Computed values

According to r²SCAN, interstitial nitrogen at the coincidence boundary between the (110) face of tetragonal WSi2 and the Ti-terminated TiN(111) surface (1 solute per 0.71 nm², 4:9 surface unit cell match, twist angle 0.2°, TiN strain 1.2% and 0.4%) (remark: this method missed its lab check; an idealized interface, with no sites tried inside the TiN; the conductor would break within itself first) has a Rice-Wang change in the work of separation per solute atom (negative if embrittling) (solute on the WSi2 fracture surface) of -0.79 eV and a change in the work of separation per area (solute on the WSi2 fracture surface) of -0.18 J/m². According to PBEsol, Co at the coincidence interface of Ru(0001) with TiN(001) (one solute atom per 1.01 nm², matched at 16:11 surface cells, rotated by 4.3°, TiN strained by 3.1% and -0.2%) (remark: the same calculation in r2SCAN missed its lab check; an idealized interface, with no sites tried inside the TiN) has a Rice-Wang change in the work of separation per solute atom (negative if embrittling) (solute on the TiN fracture surface) of 3.62 eV. At the r²SCAN level, H at the Σ3 (111)[1-10] symmetric tilt grain boundary in fcc Ir (one solute atom per 0.77 nm²) (remark: only its sign was checked against measurements) shows a Rice-Wang change in the work of separation per solute atom (negative if embrittling) (solute at its most stable site on either fracture surface) of -1.62 eV and a change in the work of separation per area (solute at its most stable site on either fracture surface) of -0.34 J/m². According to r²SCAN, Ag segregated to the coincidence interface between Mo(001) and TiN(001) (1 solute per 0.79 nm², 8:9 surface unit cell match, twist angle 45°, TiN strain -0.7% and -0.7%) (remark: this method missed its lab check; an idealized interface, with no sites tried inside the TiN) has a Rice-Wang change in the work of separation per solute atom (negative if embrittling) (solute on the TiN fracture surface) of 1.83 eV and a change in the work of separation per area (solute on the TiN fracture surface) of 0.37 J/m². At the PBEsol level, Si-site Ti at the symmetric tilt grain boundary with (112) boundary plane and [1-10] tilt axis in C11b WSi2 (0.82 nm² per solute atom) (remark: not checked against measurements) shows a Rice-Wang change in the work of separation per solute atom (negative if embrittling) (solute at its most stable site on either fracture surface) of 0.43 eV. At the PBEsol level, tin at the Σ13 (431)[-111] symmetric tilt boundary of body-centered cubic Mo (1.01 nm² per solute atom) (remark: only its sign in r2SCAN was checked against measurements) shows a Rice-Wang change in the work of separation per solute atom (negative if embrittling) (solute left where the cleavage finds it) of -1.60 eV. According to PBEsol, P at the Rh(111)/TiN(111) coincidence interface with Ti-terminated TiN (1 solute per 1.00 nm², 16:13 surface unit cell match, twist angle 13.9°, TiN strain -0.4% and -0.4%) (remark: the same calculation in r2SCAN missed its lab check; an idealized interface, with no sites tried inside the TiN; the conductor would break within itself first) has a Rice-Wang change in the work of separation per solute atom (negative if embrittling) (solute on the Rh fracture surface) of -1.05 eV. At the PBEsol level, interstitial B at the metastable form of the Σ5 (310)[001] symmetric tilt grain boundary in θ-CuAl2 (0.91 nm² per solute atom) (remark: not checked against measurements) shows a Rice-Wang change in the work of separation per solute atom (negative if embrittling) (solute at its most stable site on either fracture surface) of 0.14 eV. According to PBEsol, interstitial N at the metastable form of the coincidence interface of Si-terminated NiSi2(111) with O-terminated α-quartz SiO2(0001) (1 solute per 0.88 nm², 7:4 surface unit cell match, twist angle 19.1°, SiO2 strain 2.4% and 2.4%) (remark: the same calculation in r2SCAN missed its lab check; an idealized interface, with no sites tried inside the SiO2; the partner has distorted; the clean interface may be only metastable; the fracture surfaces are metastable; the conductor would break within itself first; the bare oxygen-rich face may have a lower form) has a Rice-Wang change in the work of separation per solute atom (negative if embrittling) (solute on the NiSi2 fracture surface) of -0.20 eV. At the PBEsol level, Al substituting for Co at the Σ9 (221)[1-10] symmetric tilt grain boundary in fluorite CoSi2 (1.27 nm² per solute atom) (remark: not checked against measurements; the fracture surfaces are metastable) shows a Rice-Wang change in the work of separation per solute atom (negative if embrittling) (solute at its most stable site on either fracture surface) of -1.05 eV. According to r²SCAN, Si at the Cu(111)/TaN(0001) coincidence interface with N-terminated WC-type TaN (1 solute per 0.66 nm², 4:3 surface unit cell match, twist angle 30°, TaN strain -0.6% and -0.6%) (remark: this method missed its lab check; an idealized interface, with no sites tried inside the TaN; the fracture surfaces are metastable) has a Rice-Wang change in the work of separation per solute atom (negative if embrittling) (solute on the TaN fracture surface) of -0.83 eV and a change in the work of separation per area (solute on the TaN fracture surface) of -0.20 J/m². At the PBEsol level, C in an interstitial site at the commensurate RuAl(110)/TaN(0001) interface, TaN in the WC-type structure with Ta termination (1 solute per 1.51 nm², 6:10 surface unit cell match, twist angle 24.7°, TaN strain 1.6% and -0.5%) (remark: the same calculation in r2SCAN missed its lab check; an idealized interface, with no sites tried inside the TaN; a lower, rearranged form isn't counted; the conductor would break within itself first) shows a Rice-Wang change in the work of separation per solute atom (negative if embrittling) (solute on the TaN fracture surface) of 0.09 eV. At the PBEsol level, interstitial H at the coincidence interface of Si-terminated CoSi2(111) with β-Si3N4(0001) (1 solute per 0.49 nm², 4:1 surface unit cell match, twist angle 0°, Si3N4 strain -1.2% and -1.2%) (remark: the same calculation in r2SCAN missed its lab check; an idealized interface, with no sites tried inside the Si3N4; the fracture surfaces are metastable; includes a transfer of charge that parted faces wouldn't have) shows a Rice-Wang change in the work of separation per solute atom (negative if embrittling) (solute on the Si3N4 fracture surface) of -0.27 eV. At the RPBE level, silicon on Al sites in the RuAl(110) / N-terminated TiN(111) coincidence interface (1 solute per 1.64 nm², 13:21 surface unit cell match, twist angle 11.3°, TiN strain 1.7% and -1.2%) (remark: the same calculation in r2SCAN missed its lab check; an idealized interface, with no sites tried inside the TiN) shows a Rice-Wang change in the work of separation per solute atom (negative if embrittling) (solute on the RuAl fracture surface) of -0.12 eV. At the r²SCAN level, C impurity at the Σ9 (221)[1-10] symmetric tilt grain boundary in face-centered cubic Rh (0.87 nm² per solute atom) (remark: only its sign was checked against measurements; the host has moments that may be an artifact) shows a Rice-Wang change in the work of separation per solute atom (negative if embrittling) (solute at its most stable site on either fracture surface) of -0.31 eV and a change in the work of separation per area (solute at its most stable site on either fracture surface) of -0.06 J/m². At the PBEsol level, Mo_Al at the Σ5 (310)[001] STGB of CsCl-type RhAl (0.84 nm² per solute atom) (remark: not checked against measurements) shows a Rice-Wang change in the work of separation per solute atom (negative if embrittling) (solute left where the cleavage finds it) of 0.69 eV.